Calculated properties

Compound; System; Method; Remark; O 1s binding energy shift in the initial-state approximation, relative to the O mean in the pristine film [eV]; Change in the atom's initial-state O 1s binding energy on introducing the defect [eV]
amorphous gallium zinc oxide with an atomic Ga:Zn ratio of 1:5; "O atom (bonded to 4 Zn; 3.23 Å from the defect) at an O vacancy (charge +2; the missing O was bonded to 1 Ga and 3 Zn; nearest metals Zn at 2.3 Å, Zn at 2.4 Å, Ga at 2.7 Å, Zn at 2.7 Å and Zn at 3.2 Å)"; DFT (r2SCAN); "not checked against measurements; a learned potential made the glass; without the cell's charged background, about 0.2 eV higher per unit of positive charge; with the core hole its sign may differ"; -0.04; 0.16
amorphous InGaZnO_x (In/Ga/Zn molar ratio 4/1/1); "O atom (bonded to 3 In; to 3 In and 1 Zn without the defect; 3.46 Å from the defect) at interstitial H (charge -1; as H on metal; nearest metals In at 1.8 Å, In at 2.5 Å, In at 2.9 Å, Zn at 3.3 Å and Zn at 3.5 Å)"; DFT (r2SCAN); "not checked against measurements; a learned potential made the glass; usually not the lowest form at this charge; includes a lasting rearrangement of the glass; without the cell's charged background, about 0.2 eV higher per unit of positive charge; with the core hole its sign may differ"; -0.55; -0.37
amorphous indium gallium oxide with an atomic In:Ga ratio of 3:1; "O atom (bonded to 4 In; 3.98 Å from the defect) at an O vacancy holding one H (charge -1; as H on metal; the missing O was bonded to 3 In and 1 Ga; nearest metals Ga at 1.3 Å, In at 1.7 Å, In at 2.6 Å, In at 2.6 Å and In at 3.7 Å)"; DFT (r2SCAN); "not checked against measurements; a learned potential made the glass; metals trap two of the electrons, and in HSE06 such forms are almost never as stable as charge +1; without the cell's charged background, about 0.2 eV higher per unit of positive charge; with the core hole its sign may differ"; 0.40; -0.12
amorphous InGaZnO_x (In/Ga/Zn molar ratio 1/3/2); "O atom (bonded to 2 Ga and 2 Zn; 2.98 Å from the defect) at an O vacancy holding one H (charge -1; as H on metal; the missing O was bonded to 1 In and 3 Ga; nearest metals Ga at 1.8 Å, Ga at 2.2 Å, In at 2.2 Å, Ga at 2.4 Å and Ga at 3.0 Å)"; DFT (r2SCAN); "not checked against measurements; a learned potential made the glass; metals trap two of the electrons, and in HSE06 such forms are almost never as stable as charge +1; includes a lasting rearrangement of the glass; without the cell's charged background, about 0.2 eV higher per unit of positive charge; with the core hole its sign may differ"; 0.82; 0.05